Computed values

NiAl (CsCl prototype) with Ni replaced by Ag at the Σ5 [001](310) STGB, 1.29 solutes per nm² of boundary
functional: r2SCAN
shortest silver-aluminum distance: 2.63 Å
shortest silver-nickel distance: 2.87 Å
extra boundary-normal displacement of the grains compared with the clean boundary (positive = expansion): 0.07 Å

Σ5 (210) symmetric tilt grain boundary about the [001] axis in L12 Al3Sc, with Ag substituting for Al, 0.89 solutes per nm² of boundary
functional: r2SCAN
shortest silver-aluminum distance: 2.53 Å
shortest silver-scandium distance: 3.13 Å
extra boundary-normal displacement of the grains compared with the clean boundary (positive = expansion): -0.02 Å